{"formula": "tetragonal molybdenum silicide (MoSi2)", "sg": "I4/mmm", "case": "palladium dopant on a silicon site (PdSi)", "xc": "r²SCAN", "remark": "not checked against measurements", "ΔEf relative to the most stable Pd site (Mo-rich limit set by E_f = 0 for a native defect) [eV]": 0.00, "ΔEf relative to the most stable Pd site (Si-rich limit set by E_f = 0 for a native defect) [eV]": 5.18, "E_f − E_f,min for Pd sites at mid-range chemical potentials [eV]": 0.75}